Computed values

An O atom (neighbours Ga at 1.87 Å (which has 4 O), Zn at 2.02 Å (3 O), In at 2.06 Å (4 O); 2.64 Å from the defect) at an O vacancy holding one H (charge +1; as H on metal; the missing O was bonded to 2 Ga and 1 Zn; nearest metals Ga at 1.7 Å, Zn at 1.8 Å, Ga at 2.8 Å, Zn at 3.4 Å and Ga at 3.7 Å) in low-density amorphous InGaZnO4 (5.24 g/cm³) was studied in LAK on r²SCAN geometries (remark: such values missed their lab check; a learned potential made the glass; the structure isn't a minimum in HSE06; includes a lasting rearrangement of the glass), where its ¹⁷O quadrupolar coupling constant C_Q equals 6.16 MHz and its η (EFG) equals 0.39.